Calculated properties

the reaction Si(CH3)(CHCH2)* → SiCHCH2* + CH3* on Al/Cu-terminated θ-CuAl2(101) / optB88-vdW//rev-vdW-DF2 (remark: the same calculation in rev-vdW-DF2 missed its lab check; the surface itself rearranges) / activation barrier from the adsorbed reactant: 1.19 eV
O vacancy with 2 H atoms added near the interface between orthorhombic Hf0.5Zr0.5O2(100) and amorphous SiO2, depth into orthorhombic Hf0.5Zr0.5O2 from interface 1: 1.8 Å / HSE06 (remark: one site in one model; a metastable level; a nearby site is lower; a lower state of another sort isn't counted; this method missed its lab check) / transition level above valence band of orthorhombic Hf0.5Zr0.5O2 (+2/+1): 4.62 eV
HfSiO4 (I41/amd), F on O's site next to Ti on Hf's site, charge 0, spin 1/2, about Cs symmetry, nucleus: Ti with 7 O at 2.01 to 2.33 Å, part of the defect and with the most spin / r2SCAN on HSE06 geometries / net spin on the atom (in its Voronoi cell): 0.921 electrons
H-terminated Si(110) (one H per surface Si) after addition of 1.6 HCl per nm², recoil ejection of Cl from the surface, momentum imparted along the outward normal to the topmost atom, Cl, held to the surface by 1 Cl-Si bond, 1.25 nm² surface cell at 0 K / r2SCAN / length of its Cl-Si bond to the surface (before the kick): 2.06 Å / Bader charge of the kicked Cl (before the kick): -0.75 e
bimolecular gas-phase exchange SnCl2 + SiH(CH3)3 → SnHCl + SiCl(CH3)3 / r2SCAN-D4//ωB97X-D3(BJ) (remark: not checked against measurements) / reaction enthalpy at 298 K: 38.2 kJ/mol
orthorhombic ordered Mg0.5Zn0.5O (No. 26), Li dopant on a Zn site, alloy with ordered site occupancies / HSE06 (remark: a lower state may be missing; a further charge may be stable; not checked against measurements) / highest stable charge: 1 e / lowest stable charge: -1 e
N on Si's site with added H near the interface of pseudomorphic Si0.75Ge0.25 on Si(001), 0.3 angstroms inside the Si0.75Ge0.25 from interface 1 / HSE06 (remark: one site in one model) / net spin moment (charge state -1): 1 μB / largest Hirshfeld spin of one atom, on Si (charge state -1): 0.41 μB
B-Nb2O5 (No. 15), B dopant on a Nb site / DD-RSH-CAM (remark: a further charge may be stable) / highest stable charge: 3 e / lowest stable charge: -2 e
monoclinic Ga2O3, vacancy–Zr defect pair (V_Ga–Zr_Ga), on the 4-fold O-coordinated Ga site (mean Ga–O 1.84 Å) and the 6-fold O-coordinated Ga site (mean Ga–O 2.00 Å), magnetic moment 1 μB in the -1 charge state and 0 μB in the -2 state, metastable configuration for charges -1 and -2 / HISS (remark: one charge is never the lowest (negative U); the host also self-traps holes; such values missed their lab check) / emission width at 0 K (hole capture at charge -2): 0.60 eV
α-cristobalite SiO2(101) with a trimethylsiloxy grafting density of 2.4 nm⁻² and 2.4 OH groups per nm², band of the antisymmetric C-H stretch of CH3 bonded to Si (4 modes per cell) at the reacting site before the step O-H* + SiMe3(NMe2) → O-SiMe3* + HNMe2, simulation cell of 1.6 nm² / r2SCAN+rVV10 (remark: such values missed their lab check in r2SCAN+rVV10; one of several forms of this termination) / harmonic wavenumber (intensity-weighted mean): 3103 cm-1 / anharmonic wavenumber (Morse estimate): 2977 cm-1 / harmonic wavenumber with D in place of H: 2294 cm-1
hexagonal Pd2Si (No. 189), migration of the Pt interstitial / r2SCAN (remark: not checked against measurements; the whole cell distorts, so it may depend on the cell's size) / migration barrier (in all three dimensions): 1.65 eV / solution energy at the highest saddle (against bulk Pt): 1.75 eV / migration barrier as a true interstitial, never resting on a host atom's site: 2.27 eV
AlAs, vacancy–Be defect pair (V_As–Be_Al), charge 0, atom: Al with 3 As at 2.46 to 2.50 Å, 2.2 Å from the defect / r2SCAN (remark: the vacancy's electrons may be shared out unevenly) / Bader charge of Al (ground state): 1.47 e / change in the Bader charge of Al (from the perfect crystal): -0.52 e
Si-terminated bare CoSi2(111) surface (outermost trilayer Si-Co-Si), O atom (bonded to Mo, and to Si of the surface) of intact adsorbed MoOCl4, areal coverage of 0.91 per square nanometer / r2SCAN+rVV10 (remark: partly dissociated, with a bond stretched by over 18%; at best metastable, as a reacted form is lower) / bond length O-Mo: 1.90 Å / bond length O-Si (to the surface): 1.66 Å / height above the adsorbate-free surface's top heavy atom: 1.6 Å
amorphous indium gallium zinc oxide with an atomic ratio of In:Ga:Zn = 3:2:1, In atom (bonded to 5 O at 2.03 to 2.29 Å), quenched structure 6, no defects / LAK on r2SCAN geometries (remark: such values missed their lab check, which had only other elements; a learned potential made the glass) / quadrupole coupling C_Q of ¹¹⁵In: 175 MHz
PbZrO3 (Pbam), Cr on Zr's site / HSE06 / distance from the Cr atom to its nearest neighbour, O (charge +2): 1.62 Å / displacement of the Cr atom from the lattice site (charge +2): 0.32 Å / distance from the Cr atom to its nearest neighbour, O (charge +1): 1.60 Å / displacement of the Cr atom from the lattice site (charge +1): 0.21 Å / distance from the Cr atom to its nearest neighbour, O (charge 0): 1.76 Å / displacement of the Cr atom from the lattice site (charge 0): 0.16 Å
gas-phase abstraction Ti(N(CH3)2)2Cl2 + SiH3 → Ti(N(CH3)2)2Cl + SiH3Cl / ωB97X-D3(BJ) / activation entropy at 298 K and 1 bar (from separated reactants, doublet path): -168.0 J/(mol K) / zero-point contribution to the activation enthalpy (from separated reactants, doublet path): 9.5 kJ/mol
SiH3(NMe2) adsorbed on bare tetragonal W2N(001), of the β-Mo2N type, non-dissociative adsorption, θ = 0.68 nm⁻² / r2SCAN+rVV10 (remark: this method missed its lab check; partly dissociated, with a bond stretched by over 18%; the surface is metastable, as it has a lower form; at best metastable, as a reacted form is lower in r2SCAN+rVV10) / adsorption energy (negative if bound): -2.82 eV
cubic Y2O3 (No. 206), Hf dopant on an Y site, Y site with 6 O ligands, mean bond length 2.28 Å, net spin moment 0 μB when the charge is +1 and 1 μB when it is 0, metastable geometry at charge +1 / HSE06 (remark: the host also self-traps holes; such values missed their lab check) / emission width at 0 K (hole capture at charge 0): 0.56 eV
a Ga vacancy near the interface of HfO2 on GaAs(110), 5.0 Å into the GaAs from interface 2, the lower (110) face of GaAs against HfO2, at a site bonded to 4 As, Fermi level at the VBM of GaAs, against α-Ga / r2SCAN (remark: one site in one model; not checked against measurements) / formation energy (charge -2): 3.94 eV / formation energy (charge -3): 4.47 eV
amorphous indium gallium zinc oxide with an atomic ratio of In:Ga:Zn = 1:2:1, O atom (neighbours Ga at 1.80 Å (which has 4 O), Ga at 1.83 Å (4 O), Zn at 1.94 Å (4 O)), pristine, quenched model 5, 1 eV broadening, energies calibrated against the measured ZnO peak / LAK with a full core hole on r2SCAN geometries (remark: not checked against measurements; a learned potential made the glass) / peak cross-section of the O K-edge absorption (1st of 2 peaks): 1.05 Mb / peak cross-section of the O K-edge absorption (2nd of 2 peaks): 0.52 Mb
corundum (Al2O3), Na dopant on an Al site, charge -1, spin 1/2, about C1 symmetry, nucleus: Na with 6 O at 2.04 to 2.25 Å, part of the defect, 2.1 Å from the atom with the most spin / DD-PBE0 on HSE06 geometries / quadrupole coupling eQVzz/h of ²³Na: 6.09 MHz / net spin on the atom (in its Voronoi cell): 0.014 electrons
amorphous Hf2Si2O5N2, one H2 molecule, at one cell's bottleneck, in a ring of 3 Hf, 2 Si, 2 N and 3 O atoms, centred 1.61 Å from the nearest atom of the undisturbed glass, closest contact H to O 1.75 Å, at the transition state / r2SCAN+rVV10 (remark: a learned potential made the glass) / harmonic wavenumber of the guest with the glass held still (highest mode): 4080 cm-1 / harmonic wavenumber of the guest with the glass held still (2nd highest mode): 910 cm-1 / harmonic wavenumber of the guest with the glass held still (3rd highest mode): 840 cm-1 / harmonic wavenumber of the guest with the glass held still (4th highest mode): 540 cm-1 / harmonic wavenumber of the guest with the glass held still (5th highest mode): 460 cm-1
amorphous In-Ga-Zn oxide (In:Ga:Zn = 1:1:4), Ga atom (bonded to 4 O; 3.78 Å from the defect) at an O vacancy holding one H (charge +1; as H on metal; the missing O was bonded to 1 In and 2 Zn; nearest metals Zn at 1.7 Å, Zn at 1.7 Å, Zn at 2.8 Å, In at 3.0 Å and In at 3.3 Å) / r2SCAN (remark: not checked against measurements; a learned potential made the glass; includes a lasting rearrangement of the glass; without the cell's charged background, about 0.2 eV higher per unit of positive charge; with the core hole its sign may differ) / initial-state Ga 1s binding-energy shift (relative to its element's mean in the defect-free film): -0.11 eV / initial-state Ga 1s binding-energy shift (relative to the same atom without the defect): -0.16 eV
a free-standing (101) film of 8 cation layers cut from polar orthorhombic (Pca21) ZrO2, polar axis c, with 1 × (O added as a peroxide) on each face per 37 Å² cell / one-shot HSE06 on r2SCAN+rVV10 orbitals and geometries (remark: not checked against measurements; it may have no barrier to the lower form; only metastable; the k-mesh can miss a band edge) / ionisation energy (polarization's positive face): 4.80 eV / ionisation energy (polarization's negative face): 7.67 eV / electron affinity (polarization's positive face): 1.81 eV / electron affinity (polarization's negative face): 4.68 eV / calculated band gap (counting any surface states): 2.99 eV